An O atom (bonded to 2 Si at 1.62 to 1.65 Å with an angle of 129°; 1.5 Å from the defect's centre; 1.9 Å into the amorphous SiO2 from the interface) at a regular Si-Si bond with added 2 H (charge 0; 1.2 Å into the amorphous SiO2 from the interface) in a stack of SiO2/Si(001) was studied in PBEsol ΔSCF on HSE06 geometries (remark: atoms' shifts narrowly missed their lab check; one small model of the interface), where its ΔBE(O 1s) vs. the interior mean of defect-free amorphous SiO2 equals -0.44 eV, its initial-state (IS) core-level shift ΔEIS of O 1s, with the mean binding energy inside the defect-free amorphous SiO2 taken as zero equals 0.07 eV and its O 1s final-state shift, referenced to the mean peak position in the interior of the pristine amorphous SiO2 equals -0.51 eV.
An O atom (bonded to 1 In and 2 Zn; to 2 In and 2 Zn without the defect; 3.11 Å from the defect) at an O vacancy with two H 3.6 and 3.9 Å away (charge +2; as one H on metal and a hydroxyl; the missing O was bonded to 1 In and 3 Zn; the metals nearest to the vacant site are Zn at 1.7 Å, Zn at 2.2 Å, Zn at 2.2 Å, In at 2.5 Å and Zn at 3.0 Å) in amorphous multicomponent oxide with In, Ga and Zn cations in a mole ratio of 2:1:3 was studied in HSE06 on r2SCAN geometries (remark: such values missed their lab check; a learned potential made the glass), where its ¹⁷O NMR quadrupolar coupling parameter C_Q equals -3.95 MHz.
one Sr atom on free-standing graphene with a six-atom hole (one ring) whose 6 rim atoms each carry one F (where it lands, in a periodic sheet of 72 atoms) was studied in r2SCAN+rVV10, where its work function on the side with the atom equals 2.38 eV.
Within DD-RSH-CAM, the Ir_In defect in indium aluminum phosphide InAlP2 (space group P-4m2, tetragonal) (remark: spin-orbit coupling matters here, and is left out; less sure for a partly filled d or f shell; a charge may not be stable) is found to have a transition level ε(+2/+1) measured from the VBM of 0.24 eV and a transition level ε(+2/+1) measured down from the CBM of 2.13 eV.
Within DFT-r2SCAN, Al_Si–V_C in 4H-SiC (on the hexagonal site of C and the quasi-cubic site of Si, net spin 0 μB at charge +1 and 1 μB at charge 0, in a metastable form at charge +1) (remark: such values missed their lab check) is found to have a reorganisation energy λ for q = +1, starting at the q = 0 equilibrium geometry of 0.45 eV, a SHR in charge state +1, from the geometry of charge state 0 of 9.1, an energy of the effective phonon mode at charge +1, 1D configuration coordinate for the +1/0 transition of 43 meV, a reorganisation energy λ for q = 0, starting at the q = +1 equilibrium geometry of 0.40 eV, a SHR in charge state 0, from the geometry of charge state +1 of 8.3 and an energy of the effective phonon mode at charge 0, 1D configuration coordinate for the +1/0 transition of 41 meV.
Within PBEsol on r2SCAN+rVV10 geometries, a free-standing (101) film of 6 cation layers cut from tetragonal (P42/nmc) HfO2 (indexed on a 3.6 × 3.6 × 5.2 Å cell, with 2 H2O taken up on each face, doped with 2 Y for Hf and 1 O vacancy per 45 Å² cell, dopants in the middle layers) (remark: not checked against measurements; the doped film is only metastable) is found to have an energy to dissolve bixbyite Y2O3 in the host and precipitate monoclinic HfO2 of -0.398 eV per Y.
Ti_Zr–F_i in monoclinic ZrO2 (in its lowest form at each charge) was studied in DFT-HSE06 (remark: not checked against measurements), where its relaxation volume of the defect with charge -1, electron chemical potential at the VBM equals -3.4 Å^3, its defect relaxation volume in charge state -1 at EF = E_CBM equals -2.9 Å^3, its gradient of formation energy against tensile biaxial strain, (001) plane, charge -1, p-type limit (EF at VBM) equals 66 meV/% and its strain derivative of the defect formation energy under uniaxial tension along [100], charge state -1, Fermi level at the VBM equals 45 meV/%.
Within DFT-r2SCAN, W on Ga's site with added F near the interface of amorphous SiO2 on amorphous InGaZnO4 (model 2) (2.5 Å into the amorphous InGaZnO4 from interface 1) (remark: one site in one model; includes a wider rearrangement of the stack; a lower state of another sort isn't counted; not checked against measurements) is found to have a detachment energy of fluorine as a free atom when the Fermi level lies at the valence band edge of amorphous InGaZnO4 of 3.01 eV, a binding energy Eb referenced to an isolated F atom, positive for a bound state, for the Fermi level at the middle of the amorphous InGaZnO4 band gap of 3.77 eV and an E_bind of F (isolated-atom reference, positive = stable against loss of the atom), EF at the amorphous InGaZnO4 CBM of 4.52 eV.